Compound, Space group, Case, Method, Remark, Result
SiC (silicon carbide), No. 186, "interstitial helium atom at a (0001) single Shockley fault (1SSF) with (3,1) stacking, 4H, Zhdanov sequence running toward the Si face, q = 0, with respect to the defect's lowest-energy site in the bulk", HSE06 on r2SCAN geometries (VASP), not checked against measurements, "site energy E_site for a position adjacent to 4 Si and offset 0.3 Å from the middle of the fault toward the anion-polar face 0.575 eV; site energy at 2.4 Å from the fault center toward the cation face, next to 3 Si and 3 C -0.007 eV"
Ge, Fd-3m, "N on Ge's site at the extrinsic stacking fault on (111), charge 0, with its carrier, as in a heavily doped crystal, relative to its site in the bulk", r2SCAN (VASP), not checked against measurements, "site energy ΔE in a cubic (ABC) stacking environment, 1.2 Å from the central plane of the planar defect -0.033 eV; site energy ΔE in a hexagonal (ABA) stacking environment, 2.0 Å from the central plane of the planar defect -0.012 eV; site energy ΔE in a hexagonal (ABA) stacking environment, 4.5 Å from the central plane of the planar defect -0.002 eV; site energy ΔE in a cubic (ABC) stacking environment, 5.3 Å from the central plane of the planar defect -0.050 eV; site energy ΔE in a cubic (ABC) stacking environment, 8.6 Å from the central plane of the planar defect -0.005 eV"
GaAs (gallium(III) arsenide), No. 216, "H interstitial at an extrinsic (111) SF, q = +1, with respect to the lowest-energy bulk site on the polar fault's low-energy side", r2SCAN (VASP), not checked against measurements; uncertain by about 0.005 eV from the potential step across the fault, site energy E_site for a position adjacent to 1 As and offset 0.1 Å from the middle of the fault toward the cation-polar face 0.010 eV; site energy E_site for a position adjacent to 1 As and offset 1.6 Å from the middle of the fault toward the cation-polar face -0.016 eV; site energy E_site for a position adjacent to 1 As and offset 1.7 Å from the middle of the fault toward the anion-polar face -0.008 eV; site energy E_site for a position adjacent to 1 As and offset 3.4 Å from the middle of the fault toward the cation-polar face -0.055 eV; site energy E_site for a position adjacent to 1 As and offset 4.9 Å from the middle of the fault toward the cation-polar face -0.006 eV; site energy E_site for a position adjacent to 1 As and offset 5.9 Å from the middle of the fault toward the anion-polar face 0.491 eV
Si, P63/mmc, "As on Si's site at the I3 (T2) stacking fault on (0001), charge +1, relative to its site in the bulk", HSE06 on r2SCAN geometries (VASP), not checked against measurements, "site energy ΔE in a hexagonal (ABA) stacking environment, 1.2 Å from the central plane of the planar defect -0.021 eV; site energy ΔE in a cubic (ABC) stacking environment, 2.0 Å from the central plane of the planar defect 0.007 eV"